Formula; Symmetry; System; Functional; Remark; Result
amorphous In-Ga-Zn oxide (In:Ga:Zn = 1:1:4); -; "Zn atom (neighbours O at 1.92, 1.93, 1.99 and 2.11 Å; nearest metal Zn at 2.91 Å; 2.34 Å from the defect) at interstitial H (charge +1; as a hydroxyl; nearest metals Zn at 2.3 Å, Ga at 2.6 Å, Ga at 2.7 Å, In at 2.9 Å and Zn at 2.9 Å)"; r2SCAN meta-GGA; "such values missed their lab check; a learned potential made the glass"; "zinc-67 quadrupolar coupling C_Q 24.1 MHz; EFG tensor asymmetry 0.54"
surface step SiCl3N(C(CH3)(NCH(CH3)2))(CH(CH3)2)* → Cl* + SiCl2N(C(CH3)(NCH(CH3)2))(CH(CH3)2)* on Ni/Si-terminated NiSi (010) (cell setting b < a < c); -; -; rev-vdW-DF2; "not checked against measurements; a lower, chelated state may have been missed"; ΔE_rxn (species adsorbed separately) -1.36 eV
Al3Hf; I4/mmm, #139; complex formed by an interstitial carbon atom and the aluminum vacancy (C_i–V_Al), vacancy on the 4d Al site, in a hole beside the vacant site, D022 structure; r2SCAN + defect scattering theory; not checked against measurements; "direction-averaged residual resistivity per atomic percent in the dilute limit 26.4 μΩ cm per at.%; dρ_0,a/dc (c → 0) 25.9 μΩ cm per at.%; dilute-limit defect resistivity per at.% for current along c 27.3 μΩ cm per at.%"
wurtzite-type Ga0.67Sc0.33N(0001) capacitor with Ti-terminated TiC(111) electrodes at zero bias; -; 8 cation layers thick, ordered alloy with zigzag minority-cation chains, rock-salt TiC strained to match the film, single domain; LDA on r2SCAN+rVV10 geometries; "the same calculation in r2SCAN+rVV10 missed its lab check; the electrode is strained by up to 6.3%; an interface reacted; rough, as the potential in the film isn't linear; includes any change in the interface's bonding"; ΔΦ_B for electrons (P away from electrode − P toward electrode) 0.42 eV
2H-aluminum nitride; -; complex formed by a carbon substitutional on nitrogen and a titanium substitutional on aluminum (C_N–Ti_Al), charge -1, spin 1/2, about Cs symmetry, nucleus: C with 3 Al at 1.89 to 1.92 Å and 1 Ti at 1.93 Å, part of the defect, 1.93 Å from the atom with the most spin; r2SCAN on HSE06 geometries; in a test radical the isotropic part was over 25% off the all-electron value; "isotropic HFCC for ¹³C -13.3 MHz; axial component b of the carbon-13 hyperfine tensor (A∥ = a + 2b) 1.13 MHz"
V2AlC; P63/mmc; Sn migration by the interstitial mechanism; r2SCAN meta-GGA; -; "magnetic moment of Sn at the transition state 0 μB; relaxation volume ΔV_rel at the transition state 24.2 Å³; closest Sn-Al contact in the saddle-point configuration 2.44 Å; closest Sn-V contact in the saddle-point configuration 2.56 Å"
interstitial oxygen in low-density amorphous InGaZnO4 (4.75 g/cm³); -; at a site where it rests at charge 0 as a peroxide ion, with O bonded to Ga at 1.90 Å, In at 2.28 Å, and O bonded to Zn at 2.15 Å, In at 2.25 Å, In at 2.26 Å, Fermi level at the conduction band minimum, against ½O2; HISS; "a learned potential made the glass; not checked against measurements, and a related check on crystals missed; one site in one model; includes a lasting rearrangement of the glass"; E_f (q = -2) -2.40 eV
gas-phase formation of MoO2(OH)2 and HBr from MoO2(OH)Br and H2O by protonolysis; -; -; transition-state theory with Eckart tunneling on CCSD(T)//ωB97X-D3(BJ); "the same calculation in ωB97M-V missed its lab check on rates; its basis overbinds saddles with such heavy atoms, so the barrier is probably too low"; "log10 rate constant (cm3 molecule-1 s-1, 100 °C, high-P limit) -20.9; log10 rate constant (cm3 molecule-1 s-1, 200 °C, high-P limit) -19.4; log10 rate constant (cm3 molecule-1 s-1, 300 °C, high-P limit) -18.3; log10 rate constant (cm3 molecule-1 s-1, 400 °C, high-P limit) -17.6"